Calculated properties

| formula | symmetry | case | functional | result |
|---|---|---|---|---|
| Ag5 Sn2 Zr1 | Pmm2 | - | DFT-r2SCAN | unit-cell parameter a 4.700 Å; unit-cell parameter b 5.902 Å; c lattice constant 5.674 Å |
| α-titanium trichloride | - | Co(Ti), doped with 12.5% cobalt | rev-vdW-DF2 | unit-cell parameter a 5.921 Å; c lattice constant 17.43 Å; average bond length at the dopant site (6 nearest neighbors) 2.421 Å; ΔV/V (per-atom volumes) -1.082 % |
| Al2 Ge1 O7 Si1 | Cm | - | DFT-r2SCAN | unit-cell parameter a 6.348 Å; unit-cell parameter b 7.811 Å; c lattice constant 4.915 Å; conventional unit-cell parameter β 109.8 degrees |
| ordered Al1.5Ga0.5O3 | R3 | W(Al) (site 3 of 3), 1 out of 12 | DFT-PBEsol | unit-cell parameter a 4.879 Å; c lattice constant 13.20 Å; average bond length at the dopant site (6 nearest neighbors) 2.073 Å; ΔV/V (per-atom volumes) 2.588 % |
| hcp aluminum | - | - | DFT-PBEsol | unit-cell parameter a 2.841 Å; c lattice constant 4.671 Å |
| C1 Hf4 N2 | I4/mmm | S(N), 1 out of 10 | DFT-r2SCAN | unit-cell parameter a 4.573 Å; c lattice constant 9.312 Å; average bond length at the dopant site (6 nearest neighbors) 2.452 Å; ΔV/V (per-atom volumes) 2.623 % |
| TaMoS2Se2 | P-6m2 | P substituting for S, under -3% of biaxial strain in the (0001) plane (on the ordered crystal's own axes), 1 in 8 | PBE+D3(BJ) | unit-cell parameter a 3.186 Å; c lattice constant 12.34 Å; average bond length at the dopant site (3 nearest neighbors) 2.428 Å; ΔV/V (per-atom volumes) -1.145 % |
| Mn1 Ni1 Te2 | R-3m | - | DFT-PBEsol | unit-cell parameter a 3.819 Å; c lattice constant 18.95 Å; volumetric mass density 7.674 g/cm3; average nearest-neighbor distance ⟨dNN⟩ 2.682 Å; separation of the closest pair of atoms 2.649 Å |
| Cd1 O3 Zn2 | P6_3mc | S(O) (next to 4 Zn), 1 out of 18 | DFT-PBEsol | unit-cell parameter a 3.360 Å; c lattice constant 16.65 Å; average bond length at the dopant site (4 nearest neighbors) 2.277 Å; ΔV/V (per-atom volumes) 2.751 % |
| O4 Ti1 V1 | Cmmm | - | DFT-PBE | unit-cell parameter a 6.528 Å; unit-cell parameter b 6.587 Å; c lattice constant 2.911 Å; volumetric mass density 4.319 g/cm3; average nearest-neighbor distance ⟨dNN⟩ 1.940 Å; separation of the closest pair of atoms 1.933 Å |
| C1 Hf2 N3 Zr2 | R-3m | O(N) (next to 3 Hf and 3 Zr), doped with 16.7% oxygen | DFT-PBE | unit-cell parameter a 3.251 Å; c lattice constant 31.95 Å; average bond length at the dopant site (6 nearest neighbors) 2.370 Å; ΔV/V (per-atom volumes) 0.264 % |
| Li2 Si1 | R-3m | - | DFT-PBEsol | unit-cell parameter a 4.304 Å; c lattice constant 18.36 Å |